Calculated properties

At the HSE06 level, Pd diffusing interstitially in cubic yttrium sesquioxide (path: the lowest for long-range travel, charge 0) (remark: a rival form or path lies close; not checked against measurements) shows a migration volume (positive if pressure raises the barrier) of -3.9 Å^3, a lowest slope of migration energy vs. tensile biaxial strain in the (001) plane among hop orientations of 25 meV/%, a highest slope of migration energy vs. tensile biaxial strain in the (001) plane among hop orientations of 57 meV/%, a minimum strain derivative of the migration barrier over orientations, uniaxial stress along [110] (tensile strain positive) of -17 meV/% and a max. dE_m/dε over orientations (uniaxial stress ∥ [110], tensile ε > 0) of 44 meV/%. According to r²SCAN, diffusion of the Mo self-interstitial along the coincidence interface of tetragonal MoSi2(110) with bcc Ta(110) (matched at 3:7 surface cells, rotated by 24.7°, Ta strained by 1.4% and -3.1%) (remark: this method missed its lab check; an idealized interface; metastable, as the host can rebuild around the defect; the defect's lowest form includes an antisite, and might come apart) has a segregation energy relative to the same defect in bulk MoSi₂ (negative = favourable) of -3.31 eV. At the r²SCAN on HSE06 geometries level, the Be_Si–P_Si complex in 4H-carborundum in P6₃mc (4H polytype, charge 0, spin 1/2, on the hexagonal site of Si and the quasi-cubic site of Si, about C1 symmetry, nucleus: C with 4 Si at 1.89 to 1.90 Å, 2.96 Å from the atom with the most spin) shows a Voronoi atomic spin population ρ of 0.063 electrons. According to r²SCAN, the La_Hf–Cuᵢ complex in monoclinic hafnium(IV) oxide in P2₁/c (net spin 1 μB at charge +1 and 0 μB at charge 0) (remark: such energies were too low in their lab check) has a vertical emission energy for radiative electron capture at charge state +1 of 1.36 eV and an E_abs for electron photoemission to the conduction band from q = 0 (vertical) of 4.28 eV. According to r²SCAN, a Si vacancy near the SiO₂/4H-SiC(11̄00) interface (5.5 Å into the 4H-SiC from interface 1, at a site bonded to 4 C) (remark: one site in one model; a metastable level in HSE06; the defect moves or rebonds away from this site; the same calculation in HSE06 missed its lab check) has an E(+1/-1) − E_V in terms of the 4H-SiC valence band edge of 1.51 eV. At the harmonic transition-state theory on RPBE//rev-vdW-DF2 level, the conversion of adsorbed Ir(acac)3 into adsorbed Ir(acac)2 plus adsorbed acac on Ir(211) covered beforehand with 5.5 NH per nm² (1.82 nm² cell, acac: acetylacetonate) (remark: the layer rearranges into a higher form than its reference, and a lower one may exist; the search may have missed a lower arrangement of the layer; DFT didn't follow the whole path; may be too fast, as any rise to the separated fragments isn't counted) shows a log10 of the probability of reaction per impinging gas molecule at 300 °C, provided the layer does not block it of -43.5. At the HSE06 ΔSCF on r²SCAN geometries level, an O atom (neighbours Ga at 1.92 Å (which has 4 O), Ga at 1.93 Å (4 O), Zn at 2.22 Å (4 O), Zn at 2.25 Å (4 O); 1.72 Å from the defect) at an O vacancy (charge +2; the missing O was bonded to 2 Ga and 1 Zn; nearest metals Ga at 2.0 Å, Zn at 2.1 Å, Zn at 2.7 Å, Ga at 3.2 Å and Ga at 3.2 Å) in amorphous oxide with a metal composition of In:Ga:Zn = 2:3:1 (remark: not checked against measurements; a learned potential made the glass; includes a lasting rearrangement of the glass; without the cell's charged background, about 0.2 eV higher per unit of positive charge) shows an O 1s chemical shift in binding energy, referenced to the average of all O sites in the defect-free film of 1.18 eV. According to rev-vdW-DF2, the surface step Ti(C₆H₆)₂* → Ti(C₆H₆)* + C₆H₆* on Si-terminated C54-TiSi₂(111) with a preadsorbed H coverage of 13.2 nm⁻² (1.82 nm² cell) (remark: this method missed its lab check on clean surfaces' barriers; the surface itself rearranges; the layer rearranges into a lower form than its reference; the layer has a lower arrangement that the search missed; counts from the reactant's rearranged layer; the search may have missed a lower arrangement of the layer; may include a further rebuilding of the surface; DFT didn't follow the whole path; the saddle is mainly another motion than the bond's breaking) has a forward activation barrier from the adsorbed reactant of 0.65 eV. According to PBE0-D3(BJ) on r²SCAN+rVV10 geometries, one Kr atom in a-Sc₂O₃ (remark: not checked against measurements; a learned potential made the glass; in some cells a lower path may be missing, or counted from a lower form of the glass, or one of the path's saddles is unconfirmed, so the barrier may be too low) has a permeation energy barrier ΔE_perm (top of the easiest pathway through the glass, with the free gas as zero), median value for 5 cells of 5.78 eV and a median diffusion activation energy E_D (5 cells, maximum along the most favourable pathway through the glass, measured from the most stable site) of 3.00 eV. At the LDA level, layered hexagonal (held flat) Al0.75Sc0.25N with Zr on 6.25% of the cation sites and compensating vacancies on 2.08% of the cation sites (clamped to the wurtzite phase's (0001) plane at 0% biaxial strain, one quasi-random Al32Sc12Zr3N48 cell) (remark: not checked against measurements) shows a lattice parameter a of 3.260 angstrom and a c-axis lattice parameter of 4.429 angstrom. According to PBEsol on r²SCAN+rVV10 geometries, perovskite BaTiO3 with 4 K for Ba and 4 Ta for Ti in 8 formula units (one quasi-random cell, stress-free, space group Cc, pseudocubic axes a ≤ b ≤ c) (remark: not checked against measurements) has an a-axis Born effective charge averaged over the Ti atoms of 6.50 e, an avg. Ti Born effective charge (BEC, bb component) of 6.21 e, a mean Ti Born charge Z* parallel to the c axis of 6.21 e, an a-axis Born effective charge averaged over the Ta atoms of 8.25 e, an avg. Ta Born effective charge (BEC, bb component) of 8.04 e and a mean Ta Born charge Z* parallel to the c axis of 8.04 e. At the PW6B95-D3(BJ)//ωB97X-D3(BJ) level, the precursor complex in the gas-phase ligand metathesis of ZrH₂F₂ with AlH₃ giving ZrH₃F and AlH₂F (singlet) (remark: not checked against measurements) shows a H_rel (298 K, separated reactants as zero) of -169.9 kJ/mol. According to TASK on r²SCAN+rVV10 geometries, a shorted FeCAP made of (111)-oriented Pca21 Hf₀.₅Zr₀.₅O₂ and Ru(0001) electrodes (6 cation planes thick, ordered alloy, hcp Ru strained to fit the film, abrupt single-domain model, polarization counted from cubic fluorite, with Nb in place of the metal of the electrode's first plane at its top interface, polarized toward the top interface) (remark: the same calculation in HSE06 missed its lab check; the film became distorted at an interface) has an electron Schottky barrier height with polarization pointing away from the interface of 2.12 eV, a Schottky barrier for electrons Φ_Bn (P toward the contact) of 1.49 eV, an E_F − E_V at the interface that the polarisation points away from of 3.20 eV and a hole SBH at the interface on the head side of the polarization vector of 3.83 eV. According to r²SCAN+rVV10, the band of the O-H stretch of hydrogen-bonded OH bonded to two Al and Hf (2 modes per cell) at the reacting site after the step O-H* + HfBr4 → O-HfBr3* + HBr on hydroxylated α-Al₂O₃(0001) (15.3 bridging OH/nm²) (1.4 nm² cell) (remark: the product may have lower forms) has an average bond length for the stretching mode of 0.987 angstrom, an axial component of the bond's Cartesian interatomic force constant of 38.6 eV/Å² and a hydrogen-bonded H···O separation of 2.03 angstrom. According to RPBE ΔSCF on r²SCAN+rVV10 geometries, an Al atom (in CH3Al; bonded to C, and to 4 Ta of the surface) of the adsorbed product of the step AlMe2* → AlMe* + Me* (earlier: AlMe3 monomer dissociates at its bond to Me) on clean Ta(110) (coverage 0.81 per nm²) (remark: not checked against measurements; the product may have lower forms) has a core-level Al 2p3/2 binding-energy shift (relative to Al bonded to 3 C in gaseous AlMe3, after adding the adsorbate-free surface's work function) of -2.60 eV. According to HSE06, Zn substituting for Al near the a-Al₂O₃/a-In₃GaZn₂O₈ interface (1.2 Å into the amorphous Al2O3 from interface 2, at a site bonded to 4 O) (remark: one site in one model) has a total spin magnetic moment (q = -1) of 0.00 Bohr magnetons, a shortest bond length of the Zn atom, to O, charge state -1 of 1.893 angstrom and an atomic charge of Zn in the intrinsic atomic orbital basis, charge state -1 of 1.54 e. At the r²SCAN ΔSCF on r²SCAN+rVV10 geometries level, a surface O atom (bonded to 2 Ti, and to Si of the adsorbate; 0.1 Å above the adsorbate-free surface's top heavy atom) beside reacted SiMe3Cl (split into C3H9Si (on O) and Cl (on Ti)) on clean rutile-TiO₂(110) slab (coverage 0.87 per nm²) (remark: its lab check passed, but had no case like this; other products may be lower) shows an O 1s BE (vs. E_vac of the adsorbate-free surface, one-point calibration to experiment) of 536.43 eV, an O 1s relative binding energy (substrate line set to zero) of 0.37 eV, an O 1s initial-state shift vs. the substrate line of -0.29 eV and an O 1s final-state shift vs. the substrate line of 0.66 eV. According to ωB97M-V/SMD//B3LYP-D4, aqueous-phase scission of the silicon–nitrogen bond in SiF₃-NHCH₃ (a molecular model for SiCN) by H₃PO₄ (3 further explicit waters, etchant at 1 mol/L, an alternative to the lowest path found, associative path) (remark: this method missed its lab check; rough, as a constrained structure stands in for a saddle; ωB97M-V's Si-N barriers are far below those from measured etch rates) has a Gibbs free energy barrier at 25 °C (largest rise from the reactants or any preceding minimum) of 72.4 kJ/mol. According to rev-vdW-DF2, the band of the antisymmetric Si-H stretch of SiH3 bonded to Si (mixed with the antisymmetric Si-H stretch of SiH3 bonded to C; one mode per cell) at the reacting site after the step Si2H6(g) → SiH3* + SiH3* (at the two atoms of one dimer (bare Si and bare C)) on otherwise hydrogen-saturated 2×1 silicon (001) surface (2.4 nm² cell) (remark: the product may have lower forms) has a harmonic vibrational frequency of 2141 cm^-1. According to HSE06 ΔSCF on r²SCAN geometries, the C_B–Hᵢ complex in c-boron nitride (charge -2, atom: B with 3 N at 1.46 to 1.60 Å and 1 C at 1.59 Å, 1.6 Å from the defect) (remark: such values missed their lab check, which had only other elements) has a B 1s core-level binding energy shift from the defect-free crystal of -2.89 eV. According to RPBE at r²SCAN's lattice, the Oᵢ–Oᵢ complex in monoclinic zirconium(IV) oxide (charge -2, C1 symmetry) has an oxygen–oxygen bond distance in the defect centre of 1.449 angstrom. At the PBE0-D4//rev-vdW-DF2 level, solid Co(C17H23)2 (C17H23 has SMILES CC(C)(C)c1c[c-](C(C)(C)C)c2ccccc12) (molecular crystal, space group P21/c, 4 formula units per primitive cell) (remark: the same calculation in rev-vdW-DF2 missed its lab check on differences between like compounds) shows a vibrationless sublimation energy Δ_subE at 0 K of 131.6 kJ/mol, a molar enthalpy of sublimation at T = 298 K, taken as the electronic sublimation energy minus 2RT of 126.6 kJ/mol and a DFT-D4 dispersion term in the electronic sublimation energy of 158.6 kJ/mol. According to r²SCAN+rVV10//rev-vdW-DF2, the reaction AlH(N(CH3)2)2* → AlH(N(CH3)2)* + N(CH3)2* on Al/Cu-terminated θ-CuAl2(101) (remark: the same calculation in rev-vdW-DF2 missed its lab check) has a forward activation barrier from the adsorbed reactant of 0.54 eV and an E_TS relative to the gas-phase reactant of -2.16 eV. At the PBEsol level, adsorbed F* on the (110) facet of wolfram (W) in Im3̄m (unreconstructed, with the step along [1-11], on the vicinal (5 4 -1) surface with terraces 11.6 Å wide, one F per 8.2 Å of step, with F in the terrace's middle, bonded to 3 W of the terrace) (remark: not checked against measurements) shows a relative energy ΔE with respect to the most favorable terrace site of 0.07 eV.